Calculations on SiC (space group P3m1) (+0.75% biaxial strain in the (0001) plane) with DFT-PBE yield a static relative permittivity of 10.5. Experimentally, unstrained SiC (wurtzite, P63mc) has a static permittivity of 10 (298 K).
Calculations on tetragonal Sr2GaTaO6 (strontium gallium tantalum oxide) (space group I4/m, tetragonal) ([001] axis strained by -3%, remaining dimensions unchanged) with DFT-PBEsol yield a static relative permittivity of 25.5. Measurements on unstrained Sr(Ga0.5Ta0.5)O3 (alloy, cubic) find a static permittivity of 26.9.
Calculations on trigonal AlYO3 (aluminum yttrium oxide) (space group P3m1, trigonal) with DFT-PBEsol yield a static relative permittivity of 13.4. When AlYO3 (Pnma) is measured, the static permittivity is 16 (300 K, at 10 GHz).
Calculations on monoclinic SbNbO4 (space group P2_1/c, monoclinic) (input structure in space group P21/c) with DFT-PBEsol yield a static relative permittivity of 37.0.
Calculations on tetragonal Cs2IBr (space group P4/mmm, tetragonal) with DFT-PBEsol yield a static relative permittivity of 8.1.
Calculations on trigonal HfSSe (space group P-3m1, trigonal) with PBE+D3(BJ) yield a static relative permittivity of 36.6. When it is measured, the static permittivity is 37 (CdI2 type, in the basal plane, 298 K, infrared reflectance).
With DFT-PBE, we obtain for trigonal GaAlN2 (gallium aluminum nitride) (space group P3m1, trigonal) ((11-20) plane strained biaxially by -1.6%) a static relative permittivity of 9.5.
With DFT-PBE, we obtain for hexagonal SnSiC2 (space group P6_3mc, hexagonal) a static relative permittivity of 12.2.